{"formula": "SiO2(101) surface (α-cristobalite) bearing 4.9 OH/nm² as single silanols", "case": "reaction O-Cu(dmap)* + H2O → O-Cu(OH)* + Hdmap (co-reactant's ligand exchange; following O-H* + Cu(dmap)2 → O-Cu(dmap)* + Hdmap; the grafted Cu is bonded to one O and one OH of the surface; dmap = 1-dimethylamino-2-propoxo), slab model with a 1.63 nm² lateral cell", "xc": "transition-state theory on RPBE//r2SCAN+rVV10", "remark": "r2SCAN+rVV10 missed its lab check on barriers; the products lie above the transition state; the reference surface relaxed to a lower form", "log10 of the rate constant in s⁻¹ from the adsorbed state at 300 °C": 5.5, "log10 of the rate constant in s⁻¹ from the adsorbed state at 400 °C": 6.6}
{"formula": "MoSi2", "case": "(3 3 -2) surface, C11b structure, unreconstructed, vicinal to (110), second lowest-energy edge termination in PBEsol at midway chemical potentials, whose least coordinated atom is Si with 5 neighbours, stoichiometric", "xc": "LDA on rescaled PBEsol geometries", "remark": "not checked against measurements", "vacuum work function [eV]": 4.59}
{"formula": "baddeleyite-type hafnium(IV) oxide", "case": "complex of substitutional lanthanum on the hafnium site and substitutional indium on the hafnium site, charge -1, spin 1/2, about C1 symmetry, nucleus: O with 1 O at 2.12 Å and 3 Hf at 2.16 to 2.18 Å, with the most spin", "xc": "DD-PBE0 on HSE06 geometries", "remark": "this charge is never the stable one", "¹⁷O isotropic hyperfine coupling constant [MHz]": -69.3, "anisotropic ¹⁷O hyperfine coupling constant b (A∥ = a + 2b) [MHz]": -79.5, "¹⁷O quadrupolar coupling constant C_Q [MHz]": -7.25, "net unpaired spin inside the atomic Voronoi polyhedron [electrons]": 0.485}
{"formula": "Se-substituted SiGe (F-43m, 1.56% Se occupancy on the Si site, 3.7×10²⁰ cm⁻³)", "case": "ordered alloy host, periodically repeated neutral impurities of -43m point symmetry, r2SCAN lattice of the dopant-free host, spin-orbit coupling not included", "xc": "HSE06 on r2SCAN geometries", "remark": "not checked against measurements; its carriers are neither clearly free nor bound", "ratio of doped to pristine conduction band velocity where E_F would lie with one electron per dopant, corrected for the array's zone folding": 0.98, "unfolded conduction-band spectral weight at the Fermi level expected for one electron per dopant [%]": 83, "relative Se weight in conduction-band states at the one-electron-per-dopant filling level [%]": 2.3, "conduction-band character from the original atom on the dopant site before substitution, at the one-electron-per-dopant Fermi level [%]": 0.7}
{"formula": "w-aluminium nitride", "case": "complex of a missing nitrogen atom and substitutional yttrium on the aluminum site, charge -1, spin 1, about Cs symmetry, nucleus: N with 4 Al at 1.87 to 1.94 Å, 3.56 Å from the atom with the most spin, mean of 2 alike", "xc": "HSE06", "remark": "the ground state is unsure", "a_iso(¹⁴N) [MHz]": 13.7, "¹⁴N anisotropic hyperfine constant b (A∥ = a + 2b) [MHz]": 1.27, "quadrupolar coupling constant C_Q for nitrogen-14 [MHz]": -0.22, "asymmetry of the EFG tensor": 0.69, "net unpaired spin inside the atomic Voronoi polyhedron [electrons]": 0.064, "s contribution to the site's PAW-sphere spin magnetisation [electrons]": 0.009}
{"formula": "As2Se3", "sg": "C2/m", "case": "Nb on As's site, on the 4i site with 6 Se neighbours at a mean 2.68 Å", "xc": "r2SCAN+rVV10 with HSE06 band edges", "remark": "less sure for a partly filled d or f shell; a charge may not be stable; this method missed its lab check", "trap level E_t − E_v (2-/-) [eV]": 0.87, "trap depth E_c − E_t (2-/-) [eV]": 0.19}
{"formula": "elementary step Ru(acac)3* → Ru(acac)2* + acac* on Ru(0001) with 3.1 C2H5 nm⁻² preadsorbed", "case": "1.59 nm² cell, acac: acetylacetonate", "xc": "harmonic transition-state theory on rev-vdW-DF2", "remark": "this method missed its lab check on clean surfaces' barriers; a lower path may have been missed; any barrier to entering the layer is left out; only an estimate, as no saddle converged; may be too fast, as any rise to the separated fragments isn't counted", "log10(reaction probability per collision from the gas) at 300 °C, site blocking by the layer ignored": -0.1}
{"formula": "hydrogenated amorphous silicon carbide (a-SiC:H, 42 at.% H, Si40C44H60 cell)", "case": "reaction Si-CH3 + HBr → Si-Br + CH4 of one molecule with one Si-CH3 bond, at one 1.89 Å bond picked as typical, with the attacked Si bonded to 3 C and 1 Si, and the leaving C to 3 H and 1 Si at angles of 107°, 107° and 119° to the bond", "xc": "rev-vdW-DF2 on r2SCAN+rVV10 geometries", "remark": "not checked against measurements; the glass is a bond-switching model", "energy of the unreacted molecule adjacent to the bond vs. the isolated molecule and guest-free glass [eV]": -0.58}
{"formula": "In vacancy in the interfacial region of pseudomorphic In0.5Ga0.5As on InP(001)", "case": "interface 1, 6.7 Å into InP, 4×P coordination", "xc": "HSE06", "remark": "one site in one model; the defect moves or rebonds away from this site; not converged with the cell's size; this method missed its lab check", "effective electron correlation energy, U_eff, of the defect in charge state 0 [eV]": -0.06, "effective electron correlation energy, U_eff, of the defect in charge state -1 [eV]": -0.43, "effective electron correlation energy, U_eff, of the defect in charge state -2 [eV]": 0.13}
{"formula": "the reactant complex of the gas-phase oxidative addition Ir(Me-amd)(CO) + SiH2Cl2 → Ir(Me-amd)(SiH2Cl)Cl(CO)", "case": "singlet; Me-amd: N,N'-dimethylacetamidinate", "xc": "r2SCAN-D4//ωB97X-D3(BJ)", "remark": "not checked against measurements", "H(298 K) − ΣH(free reactants, 298 K) [kJ mol⁻¹]": -19.0}
{"formula": "bare wurtzite ZnO(10-10) surface", "case": "C atom (in C9H21O3Ti; bonded to H, O and 2 C; C-O 1.44 Å, C-C 1.51 to 1.52 Å; one of 2 alike) of the adsorbed product of the step Ti(OiPr)4 → Ti(OiPr)3* + OiPr*, adsorbed at an areal density of 0.75/nm²", "xc": "r2SCAN+rVV10", "remark": "the product may have lower forms", "d_C-H [Å]": 1.10, "z coordinate relative to the highest non-hydrogen atom of the slab without adsorbate [Å]": 2.3}
{"formula": "wurtzite beryllium monoxide", "case": "ruthenium interstitial, lowest-energy state along the hop path", "xc": "HSE06", "remark": "a rival form or path lies close; not checked against measurements", "V_rel (q = +1, E_F = VBM) [Å^3]": 22.2, "relaxation volume at charge +1, Fermi level at the bottom of the conduction band [Å^3]": 30.2}